[GGA-PBEsol] SrWO4 (C2/c), Ag substituting for W, 1 in 4: net spin moment of the cell = 3 μB, largest spin moment on one atom = 0.763 μB
[evGW@r2SCAN] Sr4FeSbO8 (Cmmm), As substituting for O (next to 1 Fe), 1 in 16 (remark: not the ground state): computed widest gap near the Fermi level = 2.424 eV, computed gap between filled and empty levels = 2.424 eV
[r²SCAN] NiCo (P-6m2, hexagonal), gold-on-nickel substitution, x_Au = 8.33%: density of states within about 0.4 eV of the Fermi level = 0.924 states/eV per atom, spin polarisation near the Fermi level = -72.81 %, net spin moment of the cell = 30.31 μB, largest spin moment on one atom = 1.983 μB
[HSE06] Ag2K2GeSe4 (Fddd, orthorhombic), (010) slab, film thickness 6.8 Å: ionization potential = 5.50 eV
[HSE06] MnCr2V (I4/mmm, tetragonal), cadmium-on-manganese substitution, sublattice concentration 1/8: substitution energy = 1.85 eV
[r2SCAN+SOC] Cd2Cu9Ca (P4/mbm, tetragonal), (100) slab, film thickness 12.4 Å: density of states within about 0.2 eV of the Fermi level = 0.298 states/eV per atom
[optB88-vdW] magnesium chromite (I41/amd, tetragonal), nickel-on-chromium substitution, sublattice concentration 1/8 (remark: doubtful: it includes the strain energy of another functional's geometry): substitution energy = 3.20 eV
[MS-B86bl] MoTaHf2Si2 (Pmc21, orthorhombic), neutral tantalum vacancy, 24 atoms per supercell: density of states within about 0.4 eV of the Fermi level = 0.423 states/eV per atom
[r²SCAN] HfTiSiGe (P21/m), (010) surface, 7.4 Å film: work function = 3.78 eV
[GGA-PBEsol] Sc2AlN3 (Pmmn), Ga substituting for Sc (site 2 of 2), 1 in 16: substitution energy = 3.89 eV
[N12] Sn6CuAu2Ni3 (P-31m, trigonal), (10-10) slab, film thickness 18.3 Å: density of states within about 0.2 eV of the Fermi level = 0.513 states/eV per atom
[r2SCAN+rVV10] Bi3Se3O (P63/m, hexagonal), (0001) slab, film thickness 6.0 Å: density of states within about 0.2 eV of the Fermi level = 0.464 states/eV per atom
[HSE06] AlSrSiH (P3m1, trigonal), (11-20) slab, film thickness 12.6 Å: distance between the film's outermost nuclei = 12.84 Å, shortest distance between two atoms = 1.656 Å
[LDA] Ni2Co2Fe (R3m, rhombohedral), (11-20) slab, film thickness 6.1 Å: magnetic moment = 1.52 μB/atom
[r2SCAN+rVV10] Rb3NaW2O8 (P-3m1), V substituting for W, 1 in 6: net spin moment of the cell = 1 μB, largest spin moment on one atom = 0.382 μB
[MACE-MPA-0 (machine-learned potential)] CrAg3Se4 (P-43m), Hg substituting for Ag, 1 in 12: substitution energy = -0.06 eV